Hf₂TiO₆ (space group #14) by evGW0 from r²SCAN → minimum vertical QP gap in eigenvalue-only self-consistent GW with fixed W (evGW0) 5.64 eV
tuite (tricalcium phosphate) by evGW0 from r²SCAN → minimum vertical QP gap in eigenvalue-only self-consistent GW with fixed W (evGW0) 9.34 eV